Simulation summary

With WC, we obtain for Hf1 In2 N3 (P-3m1) a DOS within ~0.2 eV of EF of 0.301 states/eV per atom.
With r²SCAN, we obtain for InB3P2As2 (Cm) a S-wave velocity of the polycrystalline material of 4.266 km/s and a Debye temperature from elastic constants of 559.3 K.
With r²SCAN, we obtain for Ba1 In4 O8 Sr1 (P-31m) an E_form of -2.02 eV atom⁻¹.
With r²SCAN, we obtain for Hf2CGe (R3m) a resistivity–mean free path product in the basal plane of 10.09 10⁻¹⁶ Ω m² and a ρ × λ parallel to the c axis of 17.46 10⁻¹⁶ Ω m².
With r²SCAN, we obtain for Ba2 Mg1 Si1 (Amm2) a crystal density of 3.610 g/cm³, a mean NN distance of 3.142 Å, a unit-cell parameter a of 4.710 Å, a b of 5.051 Å, a c-axis length of 12.64 Å and a ⟨d⟩ from the Mg site to its 2 NNs of 2.734 Å.
With PBEsol, we obtain for Be1 Cd1 S4 Zn2 (P3m1) a frequency of the lowest Γ-point optical mode (negative values denote imaginary frequencies) of 43.18 1/cm, an average ε∞ of 5.966, a long-wavelength index of refraction (isotropic average) of 2.442 and a birefringence Δn (ne − no) of 0.087.
With HSE06+BSE, we obtain for Br1 Cl1 Ge1 (Pmn2_1) a 589 nm refractive index with excitonic contributions included of 2.618.
Calculations on As4 Sn1 Tl2 Zn1 (I-42m) with MACE-MPA-0 (machine-learned potential) yield an E_form of -0.02 eV atom⁻¹.